Computed values

Formula; System; Theory; Remark; Result
O vacancy in a stack of orthorhombic Hf0.5Zr0.5O2 between W(001) electrodes with 6.0 more O per nm²; in orthorhombic Hf0.5Zr0.5O2, 4.6 Å from the outermost electrode plane at interface 1, site coordinated by 2 Hf and 1 Zr, 7.5×10¹³ cm⁻²; LAK; "one site in one model; not checked against measurements"; "ΔEf at the gate-electrode Fermi level, O2 molecules as reference 5.85 eV; oxygen scavenging energy of this site, with the O ending as an interstitial in the electrode interior (negative = favorable) 6.15 eV; interface segregation energy of O from this site, nearer interface (negative if favourable) 1.70 eV"
Si replacing Al in the TiN(001) / a-Al2O3 / TiN(001) stack; z = 3.0 Å from the electrode's outer plane, interface 1, 4 O coordination, 8.6×10¹³ cm⁻²; DFT-r2SCAN; "one site in one model; includes a wider rearrangement of the stack; not checked against measurements"; formation energy at the electrode's Fermi level (against Si and fcc Al) 2.49 eV
V_O defect in the TiN(111)–m-HfO2(001)–TiN(111) sandwich; interface 2, 0.9 Å from the electrode's outermost plane, site bonded to 1 Hf and 3 Ti, 6.3×10¹³ /cm²; LAK; "one site in one model; not checked against measurements"; "ΔEf at the gate-electrode Fermi level, O2 molecules as reference 5.06 eV; scavenging energy of this site's O into the electrode onto an inner N site, the displaced N moving towards or into the interface (negative if favorable) 5.18 eV; gettering energy of this site's O at pre-existing N vacancies in the electrode (negative = favorable) 0.35 eV; interface segregation energy of O from this site, nearer interface (negative if favourable) -0.50 eV"
O vacancy in TaN(001)/a-HfO2/TaN(001); interface #1, 5.7 Å from the electrode's outermost atomic layer, in amorphous HfO2, CN = 4 (Hf), 8.0×10¹³/cm²; DFT-r2SCAN; "one site in one model; not checked against measurements"; "ΔEf at the gate-electrode Fermi level, O2 molecules as reference 6.21 eV; oxygen scavenging energy of this site, with the O ending as an interstitial in the electrode interior (negative = favorable) 5.18 eV; gettering energy of this site's O at pre-existing N vacancies in the electrode (negative = favorable) 4.29 eV; interface segregation energy of O from this site, nearer interface (negative if favourable) 0.91 eV"
oxygen vacancy in TaN(001)/amorphous Al2O3/TaN(001) capacitor stack with 4.8 nm⁻² of additional oxygen; interface 1, 2.0 Å from the electrode's outermost plane, site bonded to 2 Al and 1 Ta, 8.0×10¹³ /cm²; DFT-PBEsol; "one site in one model; includes another atom's leaving its site; includes a wider rearrangement of the stack; not checked against measurements"; "ΔEf at the gate-electrode Fermi level, O2 molecules as reference 5.08 eV; oxygen scavenging energy of this site, with the O ending as an interstitial in the electrode interior (negative = favorable) 4.84 eV; interface segregation energy of O from this site, nearer interface (negative if favourable) 2.39 eV"
interstitial H in a stack of amorphous ZrO2 between TiN(001) electrodes; 1.8 Å from the electrode's outer plane at interface 1, 8.6×10¹³ per cm²; DFT-r2SCAN; "one site in one model; not checked against measurements"; ΔEf at the gate-electrode Fermi level, H2 molecules as reference -0.91 eV
Cl on O's site in a stack of amorphous HfO2 and amorphous SiO2 between TiN(001) electrodes with 1.7 more O per nm²; 2.4 Å from the electrode's outer plane at interface 1 (with the amorphous HfO2), at a site bonded to 2 Hf + 1 Ti, 8.6×10¹³ per cm²; DFT-PBEsol; "one site in one model; includes a wider rearrangement of the stack; not checked against measurements"; E_form (EF = electrode Fermi level, μ referenced to molecular Cl2 and O2) 4.28 eV
N on O's site in a stack of monoclinic HfO2(010) between Mo(110) electrodes with 5.6 more O per nm²; 1.7 Å from the electrode's outer plane at interface 1, at a site bonded to 2 Hf + 1 Mo, 9.4×10¹³ per cm²; DFT-PBEsol; "one site in one model; not checked against measurements"; E_form (EF = electrode Fermi level, μ referenced to molecular N2 and O2) 2.88 eV
oxygen vacancy in an O-rich Mo(110)/a-Al2O3/Mo(110) stack (6.2 additional O per nm²); interface #1, 8.2 Å from the electrode's outermost atomic layer, in amorphous Al2O3, CN = 3 (Al), 8.9×10¹³/cm²; DFT-r2SCAN; "one site in one model; only metastable here; not checked against measurements"; "ΔEf at the gate-electrode Fermi level, O2 molecules as reference 6.88 eV; oxygen scavenging energy of this site, with the O ending as an interstitial in the electrode interior (negative = favorable) 5.75 eV; interface segregation energy of O from this site, nearer interface (negative if favourable) 2.11 eV"
Cl replacing O in the Ti3AlC(001) / a-HfO2 / Ti3AlC(001) stack; interface 1, 1.9 Å from the electrode's outermost plane, site bonded to 1 Al and 2 Hf, 7.2×10¹³ /cm²; DFT-r2SCAN; "one site in one model; includes a wider rearrangement of the stack; not checked against measurements"; E_form (EF = electrode Fermi level, μ referenced to molecular Cl2 and O2) 4.21 eV
V_O in Ru(0001)/a-HfO2/Ru(0001); interface #1, 9.3 Å from the electrode's outermost atomic layer, in amorphous HfO2, CN = 3 (Hf), 10.5×10¹³/cm²; LAK; "one site in one model; includes a wider rearrangement of the stack; a lone defect's would differ; far spins add noise; not checked against measurements"; "ΔEf at the gate-electrode Fermi level, O2 molecules as reference 3.66 eV; oxygen scavenging energy of this site, with the O ending as an interstitial in the electrode interior (negative = favorable) 4.76 eV; interface segregation energy of O from this site, nearer interface (negative if favourable) 0.20 eV"
TiN(111)/orthorhombic Hf0.5Zr0.5O2/TiN(111) heterostructure with one O atom replaced by N; interface 2, 1.4 Å from the electrode's outermost plane, site bonded to 2 Hf and 3 Ti, 6.3×10¹³ /cm²; DFT-HSE06; "one site in one model; run without spin; not checked against measurements"; E_form (EF = electrode Fermi level, μ referenced to molecular N2 and O2) 1.78 eV
V_O in W(110)/a-HfO2/W(110); interface 1, 1.2 Å from the electrode's outermost plane, site bonded to 1 Hf and 3 W, 8.8×10¹³ /cm²; DFT-r2SCAN; "one site in one model; not checked against measurements"; "ΔEf at the gate-electrode Fermi level, O2 molecules as reference 4.28 eV; oxygen scavenging energy of this site, with the O ending as an interstitial in the electrode interior (negative = favorable) 4.46 eV; interface segregation energy of O from this site, nearer interface (negative if favourable) -0.22 eV"
C_O in the TiN(001)/a-Ta2O5/TiN(001) stack with 5.2 excess O per nm²; at interface 1, in the electrode monolayer next to the oxide, with 1 Ta–defect and 1 Ti–defect bonds, 8.6×10¹³ cm⁻²; DFT-r2SCAN; "one site in one model; the defect moves or rebonds away from this site; includes a wider rearrangement of the stack; not checked against measurements"; energy of formation with respect to graphite and isolated O2 molecules, with the Fermi level set by the electrode 5.94 eV
F on O's site in a stack of amorphous Al2O3 between Ru(0001) electrodes; 2.4 Å from the electrode's outer plane at interface 1, at a site bonded to 2 Al + 1 Ru, 10.5×10¹³ per cm²; DFT-HSE06; "one site in one model; run without spin; not checked against measurements"; E_form (EF = electrode Fermi level, μ referenced to molecular F2 and O2) 0.12 eV
V_O in Pt(111)/a-HfO2/Pt(111); interface #2, 5.2 Å from the electrode's outermost atomic layer, in amorphous HfO2, CN = 4 (Hf), 9.9×10¹³/cm²; DFT-HSE06; "one site in one model; a lone defect's would differ; run without spin; not checked against measurements"; "ΔEf at the gate-electrode Fermi level, O2 molecules as reference 1.38 eV; oxygen scavenging energy of this site, with the O ending as an interstitial in the electrode interior (negative = favorable) 2.33 eV; interface segregation energy of O from this site, nearer interface (negative if favourable) 0.18 eV"